Relaxed structures from a DFT study of N on O's site near the interface of amorphous Al2O3 on amorphous InGa3Zn2O8

They can include metastable forms and reference structures, such as a clean host or a free molecule. Learned potentials proposed many of the starting structures, and made any amorphous part.

A periodic cell (Al52Ga30In10NO157Zn20, charge +3), relaxed in HSE06:
270
Lattice="11 0 0 0 11 0 0 0 25.3497" pbc="T T T"
Ga 8.339 3.927 0.249
O 7.858 9.384 0.213
O 0.289 9.934 0.281
In 2.539 3.921 0.4
Zn 7.425 0.3 0.586
O 5.6 7.207 0.636
Zn 3.616 0.709 0.682
Ga 5.548 5.262 0.925
Ga 9.587 9.126 0.911
Ga 3.462 7.358 0.96
O 3.695 5.487 1.118
O 8.958 5.503 1.083
O 5.832 3.221 1.193
In 10.988 6.223 1.204
O 1.535 7.743 1.166
O 9.008 2.877 1.617
O 3.004 2.338 1.673
Zn 10.95 2.92 1.671
O 3.296 10.15 1.747
O 0.381 1.037 1.754
Zn 1.459 9.7 1.883
O 8.997 10.558 2.13
O 6.273 0.378 2.166
O 0.759 4.528 2.328
O 9.883 7.812 2.302
Ga 6.051 2.116 2.604
Zn 8.313 6.436 2.703
O 3.966 7.843 2.73
O 6.011 5.54 2.756
Ga 10.299 0.411 3.108
O 7.26 8.022 3.061
Zn 8.67 3.694 3.275
Ga 5.636 7.307 3.307
Ga 2.824 2.042 3.445
Ga 3.884 9.929 3.446
In 7.299 10.03 3.4
O 0.377 9.861 3.581
O 4.657 2.569 3.849
Zn 4.775 4.597 3.848
O 0.961 6.773 3.902
Ga 10.71 8.107 3.933
O 7.272 2.458 3.953
Ga 1.267 4.874 4.055
O 2.898 0.395 4.152
Zn 2.822 7.173 4.233
O 10.014 1.831 4.302
O 8.715 5.28 4.266
O 5.449 9.809 4.389
O 1.757 2.988 4.57
O 3.121 5.243 4.656
O 8.562 10.695 4.942
O 2.982 8.936 4.994
O 5.191 7.244 5.136
Zn 1.615 10.341 5.07
Ga 8.317 1.54 5.206
Ga 5.483 2.489 5.543
O 5.905 4.292 5.585
O 10.059 8.06 5.63
Zn 10.718 2.962 5.814
O 0.538 4.743 5.805
Ga 4.638 8.873 5.92
In 7.814 5.021 6.135
O 6.674 1.258 6.206
Zn 4.83 5.868 6.373
O 8.772 2.918 6.481
In 2.469 3.911 6.454
Zn 10.74 6.361 6.557
In 9.058 9.577 6.635
O 4.047 2.471 6.737
O 0.656 10.359 6.698
O 4.532 10.453 6.985
O 7.075 9.187 7.261
Ga 6.297 10.842 7.358
O 0.974 2.58 7.496
O 9.167 5.758 7.45
Zn 1.57 0.72 7.638
O 6.323 5.962 7.647
O 1.244 7.094 7.571
O 3.632 5.109 7.73
O 4.241 8.044 7.718
Ga 0.856 8.827 7.763
O 8.822 0.31 7.994
Ga 4.401 1.924 8.448
In 7.96 2.224 8.374
O 10.083 8.97 8.447
Zn 2.909 6.78 8.574
Ga 3.862 9.76 8.633
O 6.062 1.146 8.729
In 6.173 7.793 8.741
O 3.096 0.74 8.868
Ga 5.396 4.812 8.918
O 2.07 9.431 8.965
Ga 0.297 2.709 9.215
O 7.063 3.937 9.161
Zn 8.675 5.156 9.179
O 9.59 3.202 9.606
O 0.206 0.858 9.672
O 4.356 3.306 9.661
O 5.426 9.62 9.665
Ga 9.57 10.878 9.659
Ga 9.494 7.881 9.8
O 4.92 6.301 9.929
O 7.808 7.195 9.906
O 1.371 3.828 10.248
Zn 1.862 0.03 10.282
O 10.127 6.248 10.302
Zn 6.233 0.172 10.547
O 8.153 0.863 10.517
O 2.354 6.959 10.661
Ga 3.05 3.305 10.939
O 9.77 9.423 10.907
In 0.852 5.646 11.102
O 2.934 9.91 11.361
In 8.924 2.503 11.528
O 2.423 1.733 11.695
Zn 7.805 6.274 11.703
Ga 4.388 6.427 11.678
Ga 2.273 8.367 11.909
O 5.276 1.016 12.056
O 3.535 4.708 12.056
O 8.414 4.431 12.176
O 6.058 6.846 12.412
Zn 3.655 0.16 12.594
O 10.286 1.27 12.632
Ga 9.844 8.94 12.681
O 0.606 8.13 12.815
Ga 1.087 1.324 12.933
O 8.466 7.772 12.916
O 3.574 7.57 12.972
O 0.553 5.416 13.179
Ga 6.129 1.836 13.397
O 7.98 2.004 13.493
Ga 6.727 8.221 13.506
O 6.098 3.661 13.638
Zn 4.309 4.289 13.718
O 1.95 10.905 13.659
Al 7.864 4.121 13.824
O 6.612 10.031 13.773
Al 0.725 6.929 14.133
O 1.07 2.628 14.199
O 9.764 9.973 14.216
Ga 9.199 0.769 14.258
Al 0.191 4.128 14.28
O 9.509 3.957 14.709
O 7.537 5.624 14.776
Al 3.817 7.586 14.805
O 4.288 5.784 15.002
O 5.528 1.363 15.118
O 2.137 6.828 15.114
O 5.873 7.655 15.116
O 10.344 7.184 15.168
O 3.518 9.33 15.161
Al 6.44 10.809 15.321
O 3.453 3.479 15.425
Al 2.122 10.428 15.352
Al 5.944 5.874 15.655
Al 10.042 8.941 15.706
N 10.145 1.752 15.756
O 1.069 4.404 15.799
Al 8.784 6.485 15.765
O 8.045 0.336 15.89
Al 1.893 2.688 15.854
Al 2.706 5.275 15.851
O 2.375 1.032 16.055
O 8.416 8.237 16.113
O 0.686 9.568 16.062
Al 4.906 2.706 16.201
O 10.824 1.082 16.493
Al 9.542 3.522 16.513
O 5.838 4.2 16.48
O 5.813 9.779 16.565
Al 6.751 8.263 16.8
Al 4.168 9.316 16.878
O 7.963 2.816 17.033
O 8.969 5.16 16.96
O 4.107 7.594 17.008
O 6.803 6.413 17.192
Al 7.955 1.111 17.538
Al 7.281 4.452 17.465
O 2.861 10.199 17.509
O 2.735 5.324 17.597
O 4.409 1.969 17.678
O 1.69 2.679 17.738
Al 1.133 9.584 17.856
Al 2.767 1.028 17.954
O 10.325 3.397 18.122
Al 2.981 6.979 18.202
O 1.515 7.916 18.255
O 10.37 9.11 18.332
O 6.564 0.537 18.386
Al 1.407 4.386 18.403
O 9.428 0.801 18.48
Al 0.011 1.794 18.543
O 7.005 8.536 18.529
O 1.027 0.254 18.594
O 0.224 5.683 18.551
Al 9.577 5.041 18.988
Al 7.376 6.843 19.021
Al 10.869 7.415 19.013
O 7.603 4.778 19.146
O 9.121 6.827 19.1
Al 5.23 1.515 19.253
Al 9.567 10.275 19.421
O 4.716 9.323 19.504
Al 6.45 9.966 19.576
O 3.469 0.911 19.652
O 3.575 6.774 19.812
O 2.022 4.29 20.111
O 6.056 6.422 20.119
O 0.6 1.957 20.222
O 6.082 2.847 20.177
O 8.084 10.224 20.278
Al 1.103 0.194 20.5
Al 6.228 4.654 20.573
Al 4.976 7.83 20.577
O 2.168 9.751 20.579
O 5.714 0.402 20.653
O 9.933 4.693 20.688
O 0.304 7.442 20.723
Al 3.873 10.438 20.684
O 10.551 10.405 20.829
Al 3.076 5.516 20.913
Al 1.435 3.045 21.264
O 6.37 8.761 21.31
O 4.49 4.578 21.408
Al 6.703 1.7 21.556
Al 0.19 5.804 21.611
Al 1.815 8.185 21.56
O 3.71 8.287 21.842
O 8.372 2.388 21.945
Al 7.718 9.668 21.92
O 7.294 4.896 22.038
O 1.945 6.291 22.003
Al 8.957 4.227 22.109
O 1.111 0.479 22.28
O 2.804 2.461 22.255
O 0.569 4.02 22.41
O 3.978 10.938 22.498
Al 10.72 10.256 22.627
Al 4.254 3.369 22.672
O 9.193 9.097 22.735
O 7.131 0.163 22.792
O 9.878 5.983 22.824
O 5.73 2.439 22.865
O 0.911 8.888 23.04
Al 2.581 0.85 23.061
O 5.103 6.457 23.306
Al 6.656 5.801 23.422
Al 9.349 7.491 23.534
Al 4.291 7.957 23.453
Al 5.46 10.855 23.495
Al 8.761 1.733 23.557
O 10.081 0.579 23.909
O 9.355 3.61 23.914
O 7.662 7.156 23.973
O 5.516 9.164 24.037
Al 0.119 3.995 24.073
O 4.133 3.494 24.426
O 2.98 8.069 24.617
O 2.179 0.583 24.712
Al 5.782 2.607 24.767
O 6.71 4.631 24.808
Al 1.144 8.437 24.777
O 5.228 0.858 24.931
O 7.598 1.983 24.879
O 0.982 5.193 24.997
O 10.357 7.743 24.973
Al 6.663 8.219 25.015
O 0.616 2.642 25.088
Al 0.482 0.792 25.251

A periodic cell (Al52Ga30In10NO157Zn20, charge +2, net moment 1 μB), relaxed in HSE06:
270
Lattice="11 0 0 0 11 0 0 0 25.3497" pbc="T T T"
Ga 8.371 3.949 0.225
O 7.871 9.383 0.204
O 0.27 9.913 0.273
In 2.528 3.922 0.421
O 5.595 7.214 0.643
Zn 7.542 0.321 0.708
Zn 3.578 0.699 0.681
Ga 5.543 5.26 0.941
Ga 9.582 9.099 0.919
Ga 3.457 7.362 0.965
O 3.69 5.491 1.114
O 8.958 5.507 1.123
O 5.796 3.203 1.204
In 10.988 6.209 1.222
O 1.527 7.735 1.155
O 8.99 2.872 1.597
O 0.342 1.007 1.743
O 2.969 2.321 1.673
Zn 10.936 2.894 1.661
O 3.279 10.13 1.737
Zn 1.436 9.704 1.884
O 8.978 10.557 2.138
O 6.279 0.37 2.195
O 0.765 4.497 2.321
O 9.881 7.811 2.31
Ga 6.051 2.113 2.621
Zn 8.307 6.429 2.747
O 3.951 7.838 2.737
O 6 5.546 2.767
Ga 10.282 0.405 3.135
O 7.253 8.024 3.074
Zn 8.684 3.685 3.273
Ga 5.625 7.315 3.325
Ga 3.861 9.903 3.443
Ga 2.826 2.04 3.456
In 7.29 10.027 3.466
O 0.368 9.857 3.585
O 7.285 2.465 3.946
O 4.653 2.568 3.856
Zn 4.784 4.6 3.882
O 0.954 6.752 3.866
Ga 10.709 8.096 3.948
O 2.883 0.38 4.136
Ga 1.263 4.849 4.059
O 10.005 1.855 4.295
O 8.704 5.259 4.291
Zn 2.808 7.157 4.258
O 5.425 9.776 4.389
O 1.758 2.98 4.576
O 3.111 5.233 4.655
O 2.959 8.929 4.997
O 8.616 10.696 4.953
O 5.155 7.236 5.144
Zn 1.603 10.346 5.087
Ga 8.308 1.541 5.223
Ga 5.472 2.479 5.559
O 5.909 4.28 5.608
O 10.048 8.049 5.63
O 0.531 4.737 5.807
Zn 10.697 2.958 5.852
Ga 4.608 8.866 5.943
O 6.639 1.19 6.12
In 7.82 4.99 6.183
Zn 4.831 5.87 6.398
O 8.757 2.873 6.529
In 2.457 3.913 6.478
Zn 10.751 6.368 6.587
O 4.038 2.469 6.742
In 9.108 9.595 6.688
O 0.646 10.345 6.713
O 4.525 10.456 6.985
O 7.097 9.206 7.251
Ga 6.294 10.845 7.353
O 0.968 2.55 7.477
O 9.201 5.709 7.468
O 1.323 7.09 7.505
Zn 1.57 0.693 7.679
O 3.642 5.106 7.736
O 6.329 5.998 7.652
O 4.246 8.058 7.746
Ga 0.884 8.799 7.781
O 8.876 0.294 8.079
O 10.122 8.86 8.427
Ga 4.427 1.95 8.456
In 8.027 2.23 8.514
Zn 2.919 6.759 8.638
O 6.098 1.174 8.697
In 6.193 7.827 8.749
Ga 3.874 9.783 8.651
O 3.126 0.764 8.881
Ga 5.43 4.84 8.936
O 2.074 9.484 8.962
O 7.098 3.985 9.13
Ga 0.342 2.756 9.215
Zn 8.728 5.158 9.227
O 0.234 0.916 9.741
O 9.653 3.241 9.666
O 4.425 3.324 9.672
O 5.46 9.674 9.651
Ga 9.494 7.906 9.848
Ga 9.583 10.957 9.781
O 4.879 6.327 9.939
O 7.798 7.243 9.932
O 1.496 3.957 10.032
Zn 1.893 0.065 10.316
O 10.093 6.251 10.341
Zn 6.278 0.231 10.539
O 8.189 1.018 10.547
O 2.229 7 10.654
Ga 3.053 3.35 10.888
O 9.757 9.455 10.918
In 0.814 5.583 11.136
O 2.947 9.929 11.394
O 2.417 1.791 11.642
In 9.202 2.519 11.703
Zn 7.912 6.305 11.738
Ga 4.449 6.428 11.718
Ga 2.258 8.377 11.913
O 5.335 1.056 12.04
O 3.528 4.728 12.052
O 8.427 4.455 12.213
O 6.117 6.829 12.431
Zn 3.648 0.309 12.522
O 0.17 3.146 12.58
O 10.191 0.714 12.664
Ga 0.9 1.42 12.826
Ga 9.858 9.15 12.766
O 8.525 7.849 12.924
O 3.587 7.566 12.952
O 0.648 8.389 12.956
O 0.408 5.714 13.173
Ga 6.219 1.827 13.389
Ga 6.773 8.209 13.525
O 2.025 0.213 13.633
O 8.055 2.035 13.562
O 6.108 3.648 13.646
Zn 4.313 4.215 13.682
Al 7.853 4.138 13.838
O 6.593 10.012 13.78
Al 0.04 4.206 13.958
Al 0.674 7.109 14.2
Ga 9.178 0.693 14.412
O 9.656 9.885 14.451
O 9.485 4.059 14.754
O 7.514 5.639 14.808
Al 3.792 7.562 14.784
O 0.483 1.825 15.008
O 4.254 5.729 14.966
O 5.544 1.342 15.096
O 2.12 6.827 15.101
O 5.816 7.633 15.11
O 3.42 9.329 15.131
Al 2.089 10.518 15.226
Al 6.399 10.776 15.323
O 3.449 3.366 15.369
O 1.155 4.202 15.36
O 10.382 7.23 15.371
N 10.278 1.814 15.583
Al 5.905 5.84 15.648
Al 2.643 5.208 15.708
Al 8.802 6.464 15.78
O 7.973 0.299 15.934
Al 1.9 2.576 15.914
Al 10.002 8.956 15.977
O 2.575 0.965 16.126
O 0.705 9.719 16.056
Al 4.901 2.652 16.178
O 8.336 8.169 16.169
Al 9.583 3.473 16.488
O 5.831 4.151 16.461
O 5.748 9.756 16.565
Al 6.671 8.22 16.797
Al 4.097 9.299 16.805
O 8.959 5.139 17.001
O 4.042 7.573 16.957
O 8.001 2.813 17.05
O 6.703 6.369 17.227
Al 7.27 4.436 17.449
Al 7.959 1.112 17.514
O 2.569 5.277 17.47
O 4.435 1.985 17.709
O 1.646 2.632 17.721
O 2.925 10.144 17.679
Al 1.186 9.613 17.799
Al 2.834 0.973 17.972
O 10.392 3.429 18.122
Al 2.894 6.928 18.112
O 10.29 9.12 18.119
O 1.45 7.921 18.197
O 6.583 0.541 18.405
O 9.473 0.81 18.402
Al 1.31 4.349 18.404
O 6.94 8.519 18.527
O 1.011 0.258 18.561
Al 0.013 1.804 18.57
O 0.185 5.696 18.561
Al 9.523 5.065 18.978
Al 7.328 6.83 18.999
Al 10.832 7.418 18.962
O 7.572 4.785 19.145
O 9.081 6.857 19.094
Al 5.249 1.523 19.261
Al 9.57 10.272 19.338
O 4.728 9.343 19.567
Al 6.448 9.969 19.561
O 3.481 0.926 19.689
O 3.537 6.745 19.72
O 1.998 4.256 20.079
O 6.029 6.427 20.138
O 0.593 1.937 20.237
O 6.07 2.878 20.169
O 8.104 10.195 20.236
Al 1.108 0.174 20.479
Al 6.213 4.675 20.581
Al 4.962 7.833 20.566
O 2.176 9.739 20.575
O 5.758 0.431 20.681
O 9.89 4.679 20.673
O 0.282 7.472 20.668
Al 3.866 10.441 20.695
O 10.565 10.352 20.752
Al 3.051 5.506 20.853
Al 1.417 3.042 21.274
O 6.371 8.756 21.335
O 4.455 4.576 21.4
Al 6.676 1.775 21.524
Al 1.803 8.162 21.532
Al 0.145 5.817 21.561
O 3.694 8.216 21.834
O 1.904 6.272 21.934
Al 7.737 9.643 21.885
O 8.35 2.362 21.968
O 7.276 4.878 22.048
Al 8.952 4.211 22.146
O 1.104 0.441 22.258
O 2.783 2.451 22.267
O 0.527 4.015 22.398
O 3.978 10.921 22.495
Al 10.724 10.213 22.586
Al 4.23 3.377 22.684
O 9.2 9.079 22.698
O 7.204 0.152 22.833
O 9.859 6.034 22.761
O 5.71 2.435 22.865
O 0.908 8.856 23.02
Al 2.567 0.828 23.058
O 5.101 6.432 23.33
Al 6.658 5.786 23.444
Al 8.564 1.434 23.485
Al 9.34 7.491 23.532
Al 4.292 7.935 23.453
Al 5.462 10.851 23.507
O 10.042 0.503 23.862
O 9.33 3.74 23.931
O 7.658 7.151 23.985
O 5.514 9.157 24.029
Al 0.095 3.974 24.073
O 4.117 3.495 24.433
O 2.975 8.06 24.609
O 2.144 0.553 24.7
Al 5.765 2.591 24.79
O 6.703 4.621 24.833
Al 1.135 8.419 24.771
O 5.17 0.863 24.913
O 7.582 1.927 24.877
O 0.973 5.166 24.999
O 10.352 7.724 24.967
Al 6.662 8.223 25.025
O 0.572 2.605 25.069
Al 0.442 0.767 25.234

A periodic cell (Al52Ga30In10NO157Zn20, charge +1), relaxed in HSE06:
270
Lattice="11 0 0 0 11 0 0 0 25.3497" pbc="T T T"
Ga 8.368 3.946 0.223
O 7.869 9.373 0.21
O 0.269 9.908 0.276
In 2.525 3.911 0.417
Zn 7.534 0.309 0.702
Zn 3.578 0.686 0.671
O 5.598 7.21 0.662
Ga 5.541 5.254 0.94
Ga 9.58 9.088 0.923
Ga 3.45 7.354 0.969
O 3.687 5.483 1.108
O 8.954 5.502 1.132
O 5.796 3.192 1.202
In 10.985 6.199 1.225
O 1.52 7.726 1.158
O 8.982 2.868 1.599
O 0.339 1 1.738
O 2.971 2.309 1.669
Zn 10.929 2.887 1.659
O 3.28 10.123 1.74
Zn 1.436 9.694 1.886
O 8.978 10.543 2.146
O 6.282 0.352 2.198
O 0.763 4.486 2.322
O 9.881 7.801 2.318
Ga 6.052 2.098 2.616
O 3.943 7.828 2.742
O 5.994 5.532 2.769
Zn 8.308 6.413 2.764
Ga 10.288 0.39 3.134
O 7.253 8.009 3.088
Zn 8.681 3.666 3.284
Ga 5.62 7.303 3.322
Ga 3.858 9.886 3.448
Ga 2.831 2.023 3.452
In 7.293 10.013 3.48
O 0.374 9.845 3.591
O 7.285 2.437 3.948
O 4.657 2.549 3.855
Zn 4.791 4.583 3.896
O 0.956 6.736 3.869
Ga 10.714 8.083 3.956
O 2.879 0.363 4.136
Ga 1.268 4.83 4.062
O 10.005 1.836 4.293
O 8.694 5.237 4.305
Zn 2.811 7.139 4.275
O 5.422 9.757 4.395
O 1.763 2.962 4.569
O 3.113 5.213 4.655
O 2.957 8.917 5.005
O 8.623 10.668 4.972
O 5.141 7.217 5.141
Zn 1.604 10.338 5.105
Ga 8.31 1.513 5.227
Ga 5.479 2.454 5.56
O 5.913 4.255 5.615
O 10.05 8.025 5.635
O 0.535 4.71 5.808
Zn 10.697 2.933 5.863
Ga 4.603 8.844 5.957
O 6.639 1.157 6.119
In 7.823 4.966 6.212
Zn 4.828 5.857 6.406
O 8.76 2.838 6.529
In 2.456 3.877 6.488
Zn 10.765 6.346 6.598
O 4.043 2.434 6.738
In 9.132 9.571 6.72
O 0.64 10.302 6.725
O 4.529 10.431 6.999
O 7.111 9.182 7.26
Ga 6.301 10.815 7.363
O 0.965 2.504 7.461
O 9.224 5.674 7.476
O 1.362 7.059 7.483
O 6.337 5.992 7.643
Zn 1.534 0.64 7.74
O 3.651 5.071 7.732
O 4.251 8.03 7.758
Ga 0.9 8.755 7.795
O 8.902 0.257 8.116
Ga 4.435 1.913 8.45
O 10.145 8.789 8.44
In 8.043 2.2 8.524
O 6.11 1.144 8.701
Zn 2.916 6.701 8.677
Ga 3.879 9.751 8.669
In 6.209 7.805 8.767
O 3.133 0.738 8.902
Ga 5.454 4.815 8.93
O 2.077 9.462 8.977
O 7.127 3.974 9.087
Ga 0.368 2.742 9.214
Zn 8.78 5.138 9.253
O 9.67 3.221 9.635
O 0.262 0.889 9.732
O 4.474 3.289 9.663
O 5.472 9.653 9.659
Ga 9.588 10.961 9.839
O 1.571 3.94 9.934
O 4.885 6.296 9.93
O 7.835 7.212 9.928
Ga 9.544 7.864 9.892
Zn 1.915 0.049 10.363
O 10.16 6.213 10.368
Zn 6.27 0.223 10.565
O 8.187 1.028 10.563
O 2.241 6.907 10.699
Ga 3.087 3.331 10.859
O 9.767 9.441 10.951
In 0.814 5.418 11.243
O 2.953 9.877 11.413
O 2.438 1.796 11.652
In 9.196 2.576 11.706
Zn 7.824 6.301 11.734
Ga 4.374 6.421 11.702
Ga 2.216 8.331 11.919
O 3.521 4.699 12.041
O 5.32 1.034 12.064
O 8.317 4.462 12.164
O 0.179 3.345 12.351
O 6.05 6.883 12.39
Zn 3.631 0.263 12.572
O 10.195 0.864 12.664
Ga 0.912 1.529 12.806
Ga 9.834 9.089 12.801
O 8.486 7.82 12.94
O 3.532 7.534 12.985
O 0.62 8.334 12.964
O 0.582 5.649 13.288
Ga 6.224 1.842 13.391
Ga 6.73 8.215 13.521
O 1.945 0.184 13.596
O 8.06 2.103 13.605
O 6.058 3.658 13.644
Zn 4.254 4.218 13.711
Al 7.834 4.131 13.826
O 6.577 10.014 13.768
Al 0.113 4.106 14.017
Al 0.713 7.087 14.252
O 9.668 9.935 14.422
Ga 9.335 0.81 14.493
O 0.528 2.314 14.607
O 9.484 4.166 14.691
O 7.465 5.637 14.791
Al 3.785 7.582 14.805
O 4.223 5.733 14.999
O 5.542 1.345 15.095
O 5.781 7.636 15.101
O 3.418 9.372 15.113
O 2.131 6.898 15.217
Al 2.036 10.524 15.199
O 10.365 7.251 15.34
Al 6.453 10.799 15.306
O 3.37 3.375 15.374
N 10.499 1.861 15.648
O 1.074 4.355 15.612
Al 5.88 5.833 15.653
Al 8.805 6.443 15.715
Al 2.623 5.252 15.797
O 8.03 0.325 15.921
Al 1.763 2.616 15.925
Al 9.978 8.965 15.938
O 0.695 9.676 16.042
O 2.402 0.991 16.111
Al 4.856 2.665 16.149
O 8.315 8.161 16.129
Al 9.649 3.486 16.407
O 5.818 4.139 16.463
O 5.774 9.784 16.541
Al 6.652 8.217 16.778
Al 4.109 9.36 16.774
O 8.042 2.829 17
O 8.964 5.155 16.97
O 4.078 7.64 16.991
O 6.682 6.372 17.22
Al 7.295 4.43 17.411
Al 7.98 1.145 17.495
O 2.647 5.32 17.557
O 4.411 1.959 17.669
O 2.93 10.185 17.655
O 1.668 2.658 17.769
Al 1.182 9.629 17.779
Al 2.794 1.007 17.951
O 10.384 3.459 18.117
Al 2.929 6.988 18.144
O 10.284 9.128 18.124
O 1.467 7.956 18.228
O 6.593 0.57 18.383
O 9.468 0.83 18.412
Al 1.323 4.384 18.393
Al 0.02 1.828 18.516
O 6.936 8.528 18.51
O 1.001 0.26 18.56
O 0.196 5.725 18.555
Al 9.537 5.063 18.94
Al 7.328 6.83 18.971
Al 10.829 7.439 18.957
O 7.568 4.784 19.117
O 9.08 6.858 19.084
Al 5.235 1.536 19.23
Al 9.569 10.288 19.329
Al 6.452 9.999 19.515
O 4.742 9.361 19.582
O 3.479 0.946 19.676
O 3.546 6.788 19.761
O 1.983 4.285 20.092
O 6.039 6.442 20.131
O 0.58 1.945 20.217
O 6.053 2.893 20.151
O 8.095 10.183 20.224
Al 1.092 0.19 20.466
Al 6.221 4.69 20.554
Al 4.972 7.849 20.582
O 2.177 9.762 20.585
O 5.765 0.448 20.66
O 9.885 4.696 20.658
O 0.281 7.489 20.669
Al 3.864 10.468 20.682
O 10.553 10.36 20.754
Al 3.047 5.522 20.859
Al 1.4 3.05 21.257
O 4.457 4.592 21.401
O 6.362 8.741 21.388
Al 6.667 1.797 21.501
Al 0.14 5.83 21.541
Al 1.806 8.175 21.528
O 1.895 6.282 21.943
O 3.691 8.231 21.851
Al 7.734 9.639 21.874
O 8.344 2.364 21.966
O 7.275 4.879 22.039
Al 8.96 4.222 22.134
O 1.092 0.455 22.254
O 2.772 2.464 22.259
O 0.505 4.008 22.393
O 3.982 10.94 22.488
Al 10.722 10.215 22.578
Al 4.225 3.382 22.672
O 9.197 9.08 22.697
O 7.203 0.144 22.832
O 9.858 6.041 22.751
O 5.707 2.44 22.857
Al 2.56 0.837 23.045
O 0.907 8.864 23.024
Al 6.656 5.782 23.437
O 5.099 6.434 23.356
Al 8.547 1.414 23.472
Al 9.336 7.493 23.527
Al 4.288 7.938 23.46
Al 5.463 10.845 23.5
O 10.034 0.499 23.863
O 9.323 3.76 23.933
O 7.657 7.143 23.991
Al 0.088 3.973 24.069
O 5.501 9.16 24.054
O 4.113 3.489 24.427
O 2.97 8.056 24.618
O 2.142 0.554 24.691
Al 5.763 2.589 24.782
O 6.697 4.615 24.831
Al 1.13 8.415 24.77
O 5.173 0.859 24.909
O 7.581 1.921 24.873
O 0.971 5.16 25.001
O 10.348 7.719 24.968
Al 6.657 8.215 25.027
O 0.564 2.602 25.067
Al 0.438 0.762 25.226
